DFT results

According to HSE06 (relaxed in HSE06), the O-site N dopant in a-InGaZnO4 (270 K/ps quench) (at an O site originally bonded to Ga at 1.83 Å, Zn at 2.02 Å, In at 2.14 Å, In at 2.21 Å) (remark: a learned potential made the glass; not checked against measurements, and a related check on crystals missed; the RPA puts such levels lower in energy; one site in one model) has a charge-state transition level (+1/-1) under the CBM of 1.24 eV.

At the r2SCAN level, HfO2 (P21/c) (baddeleyite structure, axes a < b < c, β = 100°, in tension along [001], other stresses relaxed) shows a strain energy at 1% tensile strain of 0.7 meV atom⁻¹, a strain energy at 2.5% tensile strain of 4.8 meV atom⁻¹, a strain energy at 5% tensile strain of 21.0 meV atom⁻¹, a strain energy at 6.2% tensile strain of 33.1 meV atom⁻¹, a strain energy at 7.2% tensile strain of 44.3 meV atom⁻¹ and a strain energy at 7.5% tensile strain of 47.3 meV atom⁻¹.

At the r2SCAN+rVV10//rev-vdW-DF2 level, BH3 adsorbed on the Mo(110) surface precovered with 2.9 × 10^14 (CH3)3CN/cm² (1.75 nm² cell) (remark: the same calculation in rev-vdW-DF2 missed its lab check on clean surfaces; the clean surface's cell may differ in width) shows a ΔE_ads relative to the clean surface (positive = weaker adsorption) of 0.07 eV.

At the r2SCAN+rVV10 level, the reaction O-H* + HfCp(NMe2)3 → O-Hf(C5H5)(NMe2)2* + HNMe2 (HfCp(NMe2)3 = (cyclopentadienyl)tris(dimethylamido)hafnium) on β-phase Si3N4(0001) covered by 6.0 OH and 6.0 NH per nm² (1.50 nm² cell) (remark: not checked against measurements; the gaseous product is hardly bound there; the slab has a lower form) shows an energy of the adsorbed products relative to the separated reactants of -1.51 eV.